When cubic Ni3Ga7 in Im-3m is calculated with r2SCAN meta-GGA, the density is 7.54 g/cm³, the cohesive energy is 3.69 eV/atom and the states at Fermi level is 0.21 per eV per atom.

When rhombohedral CaHf3Se6Cl2 in R-3m is calculated with r²SCAN+rVV10, the density is 6.01 g/cm³, the energy above competing phases is 27 meV/atom and the cohesive energy is 5.26 eV/atom.